Calculated properties

α-cristobalite SiO2(101) with 4.9 single silanols per nm², surface O atom (bonded to Si, and to Hf of the adsorbate; 0.4 Å below the adsorbate-free surface's top heavy atom) beside the adsorbed product of the step Hf-O-H* + ZrCl4 → Hf-O-ZrCl3* + HCl (earlier: HfCl4 binds at O-H and loses Cl as HCl, then H2O replaces the grafted group's Cl with OH, releasing HCl (three times)), coverage 0.61 per nm² / PBEsol ΔSCF on r2SCAN+rVV10 geometries (remark: its lab check passed, but had no case like this; the product may have lower forms) / O 1s XPS peak position on a binding-energy scale zeroed at the adsorbate-free surface's vacuum level and calibrated with one measured line 537.39 eV / O 1s BE shift from the substrate signal -0.55 eV